First-principles data

With r2SCAN+rVV10, we obtain for Fm-3m Pt(111) on Pna21 MgSiN2(100) (remark: this method failed a lab check: work of separation) a work of separation of 2.35 J/m2.